Calculated properties

Crystal & Space group & Method & Result \\
\hline
Mn$_{6}$O$_{5}$F$_{7}$ & C2 & r2SCAN+U & elastic shear modulus 39.9 GPa; modulus of elasticity in tension 108 GPa; Poisson coefficient 0.35; ρ 4.39 g/cm3; bulk modulus −V(∂P/∂V) 114 GPa; A$_{U}$ 6.4 \\
C$_{7}$H$_{11}$NO$_{4}$S & P$\bar{1}$ & r2SCAN+rVV10 & calculated bandgap 4.39 eV \\
BiAg$_{4}$Sr & F$\bar{4}$3m & r2SCAN meta-GGA & calculated bandgap 0.00 eV \\
SrNi2V2O8 & I41cd & r2SCAN+U & number of electrons in occupied 3d states per Ni atom 8.2; band center ε_3d − E$_{VBM}$ of occupied Ni states -2.32 eV; number of electrons in occupied 3d states per V atom 2.9; band center ε_3d − E$_{VBM}$ of occupied V states -3.34 eV; number of electrons in occupied 2p states per O atom 4.9; band center ε_2p − E$_{VBM}$ of occupied O states -2.54 eV \\
Ti4Ru7Ge6 & Im-3m & r2SCAN meta-GGA & reflection dip wavelength λ$_{dip}$ 420 nm; R$_{min}$ at the reflectivity dip 52 % \\
NiGa2Cl8 & C2/c & r2SCAN+U+rVV10 & spacing between the uppermost valence band and the next one of like spin 0.00 eV \\
AlSb$_{2}$O$_{6}$ & P321 & r2SCAN meta-GGA & number of electrons in occupied 3p states per Al atom 0.6; Al 3p-band center vs. E$_{F}$ (occupied states) -6.40 eV; number of electrons in occupied 5s states per Sb atom 1.0; Sb 5s-band center vs. E$_{F}$ (occupied states) -9.24 eV; number of electrons in occupied 5p states per Sb atom 1.2; Sb 5p-band center vs. E$_{F}$ (occupied states) -7.20 eV \\
Ag$_{4}$Cu$_{3}$ & I4mm & r2SCAN meta-GGA & σ$_{abs}$/V for a small spherical nanoparticle in water at λ = 400–700 nm 34 μm²/μm³; σ$_{abs}$/V for a small spherical nanoparticle in water at λ = 700–1350 nm 0.62 μm²/μm³ \\
Na$_{2}$PdCl$_{6}$ (sodium hexachloropalladate(IV)) & P2$_{1}$/c & r2SCAN meta-GGA & formation energy -1.26 eV per atom \\
Pd8Bi & I4/mmm & r2SCAN meta-GGA & number of electrons in occupied 4d states per Pd atom 9.3; Pd 4d-band center vs. E$_{F}$ (occupied states) -2.43 eV; number of electrons in occupied 6s states per Bi atom 1.7; Bi 6s-band center vs. E$_{F}$ (occupied states) -11.43 eV; number of electrons in occupied 6p states per Bi atom 2.9; Bi 6p-band center vs. E$_{F}$ (occupied states) -4.55 eV \\
Zn$_{6}$AuTi$_{2}$ & Cmmm & r2SCAN meta-GGA & net magnetic moment μ 0.00 Bohr magnetons per atom \\
InAg$_{2}$Sr & Pnma & r2SCAN meta-GGA & mean atomic volume 25.3 Å³ per atom \\